Calculated properties

Compound	Symmetry	System	Method	Remark	Result
tetragonal TaSi	I41/amd, no. 141	using the TaAl cell parameters	optB86b-vdW	-	electronic DOS in a window of about ±0.2 eV centered on the Fermi energy 0.770 states/eV per atom; mean Fermi velocity ⟨v_F⟩ 4.297 10⁵ m/s
tetragonal MgNiO2	I41/amd, no. 141	-1% biaxial strain parallel to (001)	GGA-PBEsol	not the ground state	electronic DOS in a window of about ±0.2 eV centered on the Fermi energy 0.278 states/eV per atom; DOS spin polarization near E_F -29.37 %; maximum local spin moment 1.349 μ_B; energy difference ΔE with respect to the unstrained lattice 2.112 meV per atom; avg. in-plane stress (+ = tension) -3.629 GPa
tetragonal ZrAgGa2	P4/mmm, no. 123	+3% biaxial strain parallel to (001)	sX-LDA	-	electronic DOS in a window of about ±0.2 eV centered on the Fermi energy 0.310 states/eV per atom; mean Fermi velocity ⟨v_F⟩ 7.446 10⁵ m/s
hexagonal Ti2CSb	P63/mmc, no. 194	-	HSE	-	electronic DOS in a window of about ±0.2 eV centered on the Fermi energy 0.540 states/eV per atom
hexagonal Ti2ZrMoN4	P-6m2, no. 187	-	r²SCAN	-	electronic DOS in a window of about ±0.2 eV centered on the Fermi energy 0.736 states/eV per atom
hexagonal ZrAuGa	P63mc, no. 186	-	WC	-	electronic DOS in a window of about ±0.2 eV centered on the Fermi energy 0.309 states/eV per atom
orthorhombic NbMo2Pt	Ama2, no. 40	-	r²SCAN	-	electronic DOS in a window of about ±0.2 eV centered on the Fermi energy 1.090 states/eV per atom
cubic MgAg4Sn	F-43m, no. 216	using the MgCu4Sn cell parameters	rSCAN	-	electronic DOS in a window of about ±0.2 eV centered on the Fermi energy 0.124 states/eV per atom
trigonal indium antimony telluride (In3SbTe2)	P-3m1, no. 164	-	GGA-PBEsol	-	electronic DOS in a window of about ±0.2 eV centered on the Fermi energy 0.303 states/eV per atom; ħω_p (directional average) 5.694 eV; intraband plasma energy for polarisation parallel to the basal plane 5.676 eV; Drude plasma frequency for light polarized along c 5.732 eV; product of resistivity and electron mean free path, averaged over directions 17.73 10⁻¹⁶ Ω m²; (ρλ)_ab 17.61 10⁻¹⁶ Ω m²
tetragonal La2Co4ZnGe3	P-4m2, no. 115	-	r²SCAN	-	electronic DOS in a window of about ±0.2 eV centered on the Fermi energy 0.885 states/eV per atom
tetragonal RhPd3	I4/mmm, no. 139	-	HSE12s	-	electronic DOS in a window of about ±0.2 eV centered on the Fermi energy 0.649 states/eV per atom; DOS spin polarization near E_F -77.12 %; maximum local spin moment 1.670 μ_B
rock-salt zinc telluride	-	-	OFR2	-	electronic DOS in a window of about ±0.2 eV centered on the Fermi energy 0.493 states/eV per atom; mean Fermi velocity ⟨v_F⟩ 6.342 10⁵ m/s
tetragonal TiPd2	I4/mmm, no. 139	+3% uniaxial deformation along [100]	HSE	-	electronic DOS in a window of about ±0.2 eV centered on the Fermi energy 0.362 states/eV per atom; mean Fermi velocity ⟨v_F⟩ 4.810 10⁵ m/s; applied uniaxial stress (σ > 0 for tension) -1.100 GPa
tetragonal Cr5S4	I4/m, no. 87	-	GGA-PBEsol	not the ground state	electronic DOS in a window of about ±0.2 eV centered on the Fermi energy 0.907 states/eV per atom; DOS spin polarization near E_F 13.92 %; shear modulus (VRH average) 90.15 GPa; Young's modulus (Voigt–Reuss–Hill average) 220.5 GPa; C11 219.1 GPa; C12 86.61 GPa
tetragonal MnCo3Ga4	P4/mmm, no. 123	-	HISS	-	electronic DOS in a window of about ±0.2 eV centered on the Fermi energy 0.311 states/eV per atom; DOS spin polarization near E_F -31.75 %; maximum local spin moment 4.371 μ_B
AgYSn2	P4/mmm	-	r²SCAN	-	electronic DOS in a window of about ±0.2 eV centered on the Fermi energy 0.414 states/eV per atom
Ba2NbSnO6	Fm-3m	-	r²SCAN	-	electronic DOS in a window of about ±0.2 eV centered on the Fermi energy 0.174 states/eV per atom
trigonal Ga2Al2N3As	P3m1, no. 156	pressure: 5 GPa	LDA	-	electronic DOS in a window of about ±0.2 eV centered on the Fermi energy 0.163 states/eV per atom
tetragonal Mg3Sc4Al	P4/mmm, no. 123	-	optB86b-vdW	-	electronic DOS in a window of about ±0.2 eV centered on the Fermi energy 0.988 states/eV per atom
tetragonal Sr4ZnIn	P4/mmm, no. 123	+2.4% uniaxial deformation along [001]	GGA-PBEsol	-	electronic DOS in a window of about ±0.2 eV centered on the Fermi energy 0.789 states/eV per atom; energy difference ΔE with respect to the unstrained lattice 1.587 meV per atom; applied uniaxial stress (σ > 0 for tension) 0.502 GPa
Hf3TiN4	Pmmm	-	BLYP	-	electronic DOS in a window of about ±0.2 eV centered on the Fermi energy 0.379 states/eV per atom
TiRhCuAl	F-43m	-	BEEF-vdW	-	electronic DOS in a window of about ±0.2 eV centered on the Fermi energy 0.857 states/eV per atom; mean Fermi velocity ⟨v_F⟩ 2.673 10⁵ m/s; shear modulus (VRH average) 50.83 GPa; Young's modulus (Voigt–Reuss–Hill average) 137.5 GPa; C11 187.1 GPa; C12 140.1 GPa
Hf2PdSi2	Immm	-	HSE	-	electronic DOS in a window of about ±0.2 eV centered on the Fermi energy 0.401 states/eV per atom; shear modulus (VRH average) 102.6 GPa; Young's modulus (Voigt–Reuss–Hill average) 256.4 GPa; VRH Poisson's ratio 0.249; longitudinal wave velocity of the polycrystalline aggregate 5.426 km s⁻¹; transverse sound velocity v_t of the polycrystalline aggregate 3.135 km s⁻¹
eta-AuSn4	Ccce	-0.8% uniaxial strain along [001]	GGA-PBEsol	-	electronic DOS in a window of about ±0.2 eV centered on the Fermi energy 0.440 states/eV per atom; energy difference ΔE with respect to the unstrained lattice 0.368 meV per atom; applied uniaxial stress (σ > 0 for tension) -0.505 GPa